{"compound": "amorphous HfO₂ with 6.7 OH/nm²", "system": "reaction O-H* + HfCp2Cl2 → O-Hf(C5H5)Cl2* + CpH (HfCp2Cl2 = dichlorobis(cyclopentadienyl)hafnium) at a full inhibitor layer of (dimethylamino)trimethylsilane (bound by SiMe3(NMe2) + H* → SiC3H9* + C2H7N; 2.5 per nm²), 1.19 nm² periodic slab, gas held at 10 Pa", "method": "transition-state theory on optB88-vdW//r2SCAN+rVV10", "remark": "not checked against measurements; from a constrained structure, not a true saddle; one patch of a glass that a learned potential made; with estimated vibrations", "log10 of the rate constant of the reaction from the adsorbed state in s⁻¹ (250 °C)": -15.2}